| Formula | Symmetry | System | Theory | Remark | Result |
|---|---|---|---|---|---|
| hafnium oxide | Pca21, orthorhombic | complex formed by a native oxygen interstitial and a native oxygen interstitial, charge -4, at a 3-fold site of O, C1 symmetry, atom: the defect's O with the shorter distance to its nearest Hf, with 3 Hf and 4 O as neighbours | DFT (r2SCAN) | - | largest eigenvalue of the on-site force-constant matrix (all other atoms held fixed) 28.3 eV/Å²; on-site force constant along the intermediate principal axis (all other atoms fixed) 18.0 eV/Å²; on-site force constant along the softest direction (all other atoms fixed) 10.3 eV/Å² |
| baddeleyite (zirconia) | - | complex formed by a carbon substitutional on oxygen and a strontium substitutional on zirconium, charge -2, at a 4-fold site of O, C1 symmetry, atom: the defect's C, with 1 O, 3 Zr and 1 Sr as neighbours | DFT (r2SCAN) | the structure may be metastable in r2SCAN | largest eigenvalue of the on-site force-constant matrix (all other atoms held fixed) 30.2 eV/Å²; on-site force constant along the intermediate principal axis (all other atoms fixed) 16.2 eV/Å²; on-site force constant along the softest direction (all other atoms fixed) 10.9 eV/Å² |
| α-alumina | R-3c, rhombohedral | native aluminum interstitial, charge +3, S6 symmetry, atom: the defect's Al, with 6 O and 2 Al as neighbours | DFT (r2SCAN) | - | largest eigenvalue of the on-site force-constant matrix (all other atoms held fixed) 42.3 eV/Å²; on-site force constant along the intermediate principal axis (all other atoms fixed) 24.0 eV/Å²; on-site force constant along the softest direction (all other atoms fixed) 24.0 eV/Å² |
| cubic diamond (carbon) | - | substitutional oxygen, charge -1, Cs but nearly C2v symmetry, atom: the defect's O, with 2 C as neighbours | DFT (r2SCAN) | - | largest eigenvalue of the on-site force-constant matrix (all other atoms held fixed) 41.9 eV/Å²; on-site force constant along the intermediate principal axis (all other atoms fixed) 27.3 eV/Å²; on-site force constant along the softest direction (all other atoms fixed) 7.75 eV/Å² |
| 4H-silicon carbide | - | complex formed by a magnesium substitutional on silicon and a phosphorus substitutional on carbon, 4H polytype, charge +1, nearly C3v symmetry, atom: the defect's Mg, with 4 C and 1 P as neighbours | DFT (r2SCAN) | the ground state's spin is unsure | largest eigenvalue of the on-site force-constant matrix (all other atoms held fixed) 13.7 eV/Å²; on-site force constant along the intermediate principal axis (all other atoms fixed) 12.1 eV/Å²; on-site force constant along the softest direction (all other atoms fixed) 11.4 eV/Å² |
| wurtzite gallium nitride | P63mc, hexagonal | complex formed by an aluminum substitutional on gallium and a beryllium substitutional on gallium, charge 0, Cs symmetry, atom: the defect's Be, with 3 N as neighbours | DFT (r2SCAN) | - | largest eigenvalue of the on-site force-constant matrix (all other atoms held fixed) 13.6 eV/Å²; on-site force constant along the intermediate principal axis (all other atoms fixed) 13.3 eV/Å²; on-site force constant along the softest direction (all other atoms fixed) 4.48 eV/Å² |
| Si2N2O | Cmc21 | F on O's site next to a vacancy of N, charge -1, C1 symmetry, atom: the defect's F, with 1 Si as neighbours | DFT (r2SCAN) | - | largest eigenvalue of the on-site force-constant matrix (all other atoms held fixed) 21.8 eV/Å²; on-site force constant along the intermediate principal axis (all other atoms fixed) 6.08 eV/Å²; on-site force constant along the softest direction (all other atoms fixed) 2.62 eV/Å² |
| cubic yttrium oxide | Ia-3, cubic | complex formed by interstitial hydrogen and a native oxygen interstitial, charge +1, C1 symmetry, atom: the defect's O, with 1 O and 3 Y as neighbours | DFT (r2SCAN) | the structure may be metastable in r2SCAN | largest eigenvalue of the on-site force-constant matrix (all other atoms held fixed) 25.7 eV/Å²; on-site force constant along the intermediate principal axis (all other atoms fixed) 15.9 eV/Å²; on-site force constant along the softest direction (all other atoms fixed) 5.70 eV/Å² |
| A-type lanthanum oxide | - | complex formed by a silicon substitutional on lanthanum and a native oxygen interstitial, charge -1, at a 4-fold site of O, C1 but nearly Cs symmetry, atom: the defect's O, with 1 Si, 3 La and 7 O as neighbours | DFT (r2SCAN) | the structure may be metastable in r2SCAN | largest eigenvalue of the on-site force-constant matrix (all other atoms held fixed) 34.5 eV/Å²; on-site force constant along the intermediate principal axis (all other atoms fixed) 9.00 eV/Å²; on-site force constant along the softest direction (all other atoms fixed) 7.38 eV/Å² |
| C-type scandium oxide | - | complex formed by an aluminum substitutional on scandium and a fluorine substitutional on oxygen, charge -1, C1 symmetry, atom: the defect's Al, with 5 O and 1 F as neighbours | DFT (r2SCAN) | - | largest eigenvalue of the on-site force-constant matrix (all other atoms held fixed) 19.5 eV/Å²; on-site force constant along the intermediate principal axis (all other atoms fixed) 15.1 eV/Å²; on-site force constant along the softest direction (all other atoms fixed) 11.9 eV/Å² |
| molybdenite (molybdenum disulfide) | P63/mmc, hexagonal | complex formed by a nitrogen substitutional on sulfur and a nitrogen substitutional on sulfur, 2H polytype, at the measured lattice, charge 0, D3h symmetry, atom: the other of the defect's two N, with 1 N and 3 Mo as neighbours | DFT (r2SCAN) | the structure may be metastable in r2SCAN | largest eigenvalue of the on-site force-constant matrix (all other atoms held fixed) 21.0 eV/Å²; on-site force constant along the intermediate principal axis (all other atoms fixed) 20.9 eV/Å²; on-site force constant along the softest direction (all other atoms fixed) 17.9 eV/Å² |
| cubic boron arsenide | - | complex formed by an arsenic-on-boron antisite and interstitial hydrogen, charge 0, C3v symmetry, atom: the defect's H, with 1 As as neighbours | DFT (r2SCAN) | - | largest eigenvalue of the on-site force-constant matrix (all other atoms held fixed) 12.8 eV/Å²; on-site force constant along the intermediate principal axis (all other atoms fixed) 3.76 eV/Å²; on-site force constant along the softest direction (all other atoms fixed) 3.76 eV/Å²; EZP(H) − EZP(D) in the harmonic approximation 70 meV |
| zincblende SiGe | - | sulfur substitutional on silicon, an ordered alloy, charge +1, Td symmetry, atom: the defect's S, with 4 Ge as neighbours | DFT (r2SCAN) | the cell may be too small | largest eigenvalue of the on-site force-constant matrix (all other atoms held fixed) 4.63 eV/Å²; on-site force constant along the intermediate principal axis (all other atoms fixed) 4.58 eV/Å²; on-site force constant along the softest direction (all other atoms fixed) 4.57 eV/Å² |
| wurtzite BeO | P63mc | F on O's site next to interstitial H, charge 0, Cs symmetry, atom: the defect's H, with 2 Be as neighbours | DFT (r2SCAN) | - | largest eigenvalue of the on-site force-constant matrix (all other atoms held fixed) 21.4 eV/Å²; on-site force constant along the intermediate principal axis (all other atoms fixed) 6.61 eV/Å²; on-site force constant along the softest direction (all other atoms fixed) 5.37 eV/Å²; EZP(H) − EZP(D) in the harmonic approximation 88 meV |
| diamond-cubic germanium | - | complex formed by substitutional tin and interstitial hydrogen, at the measured lattice, charge -1, C3v symmetry, atom: the defect's H, with 1 Ge as neighbours | DFT (r2SCAN) | the cell may be too small | largest eigenvalue of the on-site force-constant matrix (all other atoms held fixed) 7.46 eV/Å²; on-site force constant along the intermediate principal axis (all other atoms fixed) 1.96 eV/Å²; on-site force constant along the softest direction (all other atoms fixed) 1.95 eV/Å²; EZP(H) − EZP(D) in the harmonic approximation 52 meV |
| tungstenite (tungsten disulfide) | P63/mmc, hexagonal | carbon substitutional on sulfur, 2H polytype, at the measured lattice, charge -1, C3v symmetry, atom: the defect's C, with 3 W as neighbours | DFT (r2SCAN) | - | largest eigenvalue of the on-site force-constant matrix (all other atoms held fixed) 17.2 eV/Å²; on-site force constant along the intermediate principal axis (all other atoms fixed) 16.9 eV/Å²; on-site force constant along the softest direction (all other atoms fixed) 16.0 eV/Å² |
| wurtzite AlN | P63mc | B on Al's site next to C on N's site, charge 0, C1 but nearly Cs symmetry, atom: the defect's B, with 1 C and 3 N as neighbours | DFT (r2SCAN) | - | largest eigenvalue of the on-site force-constant matrix (all other atoms held fixed) 22.9 eV/Å²; on-site force constant along the intermediate principal axis (all other atoms fixed) 12.4 eV/Å²; on-site force constant along the softest direction (all other atoms fixed) 10.6 eV/Å² |
| ZrSiO4 | I41/amd | La on Zr's site next to P on Si's site, charge 0, C2v symmetry, atom: the defect's P, with 4 O as neighbours | DFT (r2SCAN) | - | largest eigenvalue of the on-site force-constant matrix (all other atoms held fixed) 73.3 eV/Å²; on-site force constant along the intermediate principal axis (all other atoms fixed) 63.8 eV/Å²; on-site force constant along the softest direction (all other atoms fixed) 55.6 eV/Å² |
| zincblende gallium arsenide | F-43m, cubic | complex formed by an oxygen substitutional on arsenic and a tin substitutional on gallium, charge 0, C3v symmetry, atom: the defect's O, with 3 Ga as neighbours | DFT (r2SCAN) | - | largest eigenvalue of the on-site force-constant matrix (all other atoms held fixed) 8.99 eV/Å²; on-site force constant along the intermediate principal axis (all other atoms fixed) 8.96 eV/Å²; on-site force constant along the softest direction (all other atoms fixed) 3.31 eV/Å² |
| zincblende gallium antimonide | - | complex formed by a beryllium substitutional on gallium and a gallium-on-antimony antisite, charge -1, C3v symmetry, atom: the defect's Be, with 3 Sb as neighbours | DFT (r2SCAN) | - | largest eigenvalue of the on-site force-constant matrix (all other atoms held fixed) 8.16 eV/Å²; on-site force constant along the intermediate principal axis (all other atoms fixed) 8.16 eV/Å²; on-site force constant along the softest direction (all other atoms fixed) 1.98 eV/Å² |
| zinc-blende InP | F-43m | Be on In's site next to P on In's site, charge 0, Cs symmetry, atom: the defect's P, with 4 P as neighbours | DFT (r2SCAN) | further local modes may be missing | largest eigenvalue of the on-site force-constant matrix (all other atoms held fixed) 9.91 eV/Å²; on-site force constant along the intermediate principal axis (all other atoms fixed) 9.22 eV/Å²; on-site force constant along the softest direction (all other atoms fixed) 6.27 eV/Å² |
| HZO | Pc, monoclinic | complex formed by a nitrogen substitutional on oxygen and a scandium substitutional on hafnium, polar orthorhombic phase, Hf and Zr in alternate (001) planes, charge +3, at a 3-fold site of O, C1 symmetry, atom: the defect's N, with 2 O, 1 Sc and 1 Hf as neighbours | DFT (r2SCAN) | - | largest eigenvalue of the on-site force-constant matrix (all other atoms held fixed) 43.5 eV/Å²; on-site force constant along the intermediate principal axis (all other atoms fixed) 27.0 eV/Å²; on-site force constant along the softest direction (all other atoms fixed) 8.69 eV/Å² |